Calculated properties

DFT-PBEsol gives a (110)-oriented surface of c-boron nitride (7.7-Å-thick slab) (remark: doubtful: it includes the strain energy of another functional's geometry) an E_surf of 3.12 J m-2.

DFT-PBEsol predicts that a (11-20)-oriented surface of NbGeCSi (space group P3m1) (5.5-Å-thick slab) has an E_surf of 1.36 J m-2.